Simulation summary

formula  case  theory  remark  Bader charge of the reacting O atom at the transition state [e]  Bader charge of the reacting H atom at the transition state [e]  Bader charge of the reacting Ru atom at the transition state [e]
OH-terminated amorphous SiO2 (4.1 OH nm⁻²)  reaction O-H* + Ru(EtCp)(NC4H4) → O-Ru(NC4H4)* + EtCpH (Ru(EtCp)(NC4H4) = (ethylcyclopentadienyl)(pyrrolyl)ruthenium), A = 1.45 nm² per cell  r²SCAN+rVV10  one patch of a glass that a learned potential made; the reference surface relaxed to a lower form; the slab has a lower form  -1.56  0.08  0.83